Calculated properties

| crystal | space group | system | functional | remark | isotropic ⁶⁹Ga hyperfine coupling a [MHz] | axial ⁶⁹Ga hyperfine coupling b (A∥ = a + 2b) [MHz] |
|---|---|---|---|---|---|---|
| wurtzite GaN | P63mc | N on Ga's site, charge -1, spin 1/2, about Cs symmetry, nucleus: Ga with 4 N at 1.93 to 2.14 Å, 3.08 Å from the atom with the most spin, mean of 2 alike | HSE06 hybrid DFT | the isotropic part lacks core polarization | 13.0 | 1.58 |
| β-gallium oxide | - | nitrogen at an interstitial site (N_i), charge +1, spin 1, about Cs symmetry, nucleus: Ga with 4 O at 1.83 to 1.86 Å, 3.08 Å from the atom with the most spin | DD-PBE0 on HSE06 geometries | the isotropic part lacks core polarization | -4.49 | 0.35 |
| InGaZnO4 | P2/m | Se on O's site, Ga and Zn ordered in rows, charge +1, spin 1/2, on the O site with 2 Ga and 2 Zn at a mean 2.03 Å, about Cs symmetry, nucleus: Ga with 3 O at 1.81 to 1.88 Å and 1 Se at 2.33 Å, 2.33 Å from the atom with the most spin, mean of 2 alike | DD-PBE0 on HSE06 geometries | this charge is never the stable one; the isotropic part lacks core polarization | -40.2 | -1.18 |